Within DFT (r2SCAN), VNbWRu3 (P4mm) (+1.6% biaxial strain in the (001) plane) is found to have a mean density of states in a window of roughly ±0.2 eV centred on E_F of 0.866 states/eV per atom, an elastic strain energy of 7.532 meV/atom and a mean in-plane stress σ_∥ (positive = tensile) of 5.295 GPa.